First-principles data

At the LC-ωPBE-D3(BJ)/SMD//B3LYP-D4 level, the aqueous cleavage of the In-N bond of In(NH2)2(NH3)-NHIn(NH2)2(NH3) (a cluster model of InN) by HF (3 further explicit waters, etchant at 1 mol/L, a path on which the metal first binds the new group) (remark: this method missed its lab check; the change with temperature is unreliable; the metal has fewer neighbors than in many solids, so may react far more easily than its film; the metal may hold too few waters; ωB97M-V's barriers on metals are below measured ones; forms with a further bridge, which can be much lower, were left out) shows a base-10 logarithm of the per-bond Eyring rate in s⁻¹ at 80 °C and an etchant concentration of 1 mol L⁻¹ of 5.0.
At the ωB97M-V/C-PCM//B3LYP-D4 level, the cleavage of the Si–N bond of the silicon nitride cluster model SiF3-NHSiH3 by HF in aqueous solution (etchant at 1 mol/L, no additional explicit waters, associative path) (remark: this method missed its lab check; the change with temperature is unreliable; ωB97M-V's Si-N barriers are far below those from measured etch rates) shows a base-10 logarithm of the per-bond Eyring rate in s⁻¹ at 80 °C and an etchant concentration of 1 mol L⁻¹ of -0.8.